DFT results

With HISS, we obtain for O-deficient site (V_O) with added H close to the a-HfO2/a-InGaZnO4 interface (5.7 Å into the amorphous HfO2 from interface 1) (remark: one site in one model; shallow levels aren't counted; the passivant doesn't stay bonded at the defect; includes a wider rearrangement of the stack) an only stable charge state within the gap of amorphous InGaZnO4 of 3 e. Calculations on oxygen vacancy with incorporated fluorine near the interface of amorphous SiO2 on amorphous InGaZnO4, model 2 (6.6 Å into the amorphous InGaZnO4 from interface 1) with r2SCAN (remark: one site in one model; shallow levels aren't counted) yield an only stable charge state within the gap of amorphous InGaZnO4 of 1 e. With r2SCAN, we obtain for oxygen vacancy near the a-Al2O3/a-InGaZnO4 interface (6.4 Å into the amorphous InGaZnO4 from interface 1) (remark: one site in one model; shallow levels aren't counted; the defect moves or rebonds away from this site; a lower structure may be missing) an only stable charge state within the gap of amorphous InGaZnO4 of 2 e.